TiNiGeSi (space group Pmn2_1, orthorhombic) | DFT-PBE | density of states within about 0.2 eV of the Fermi level: 0.328 states/eV per atom
Sr2SnTiO6 (space group Fm-3m) | PW91 (remark: doubtful: it includes the strain energy of another functional's geometry) | energy of formation: -2.69 eV per atom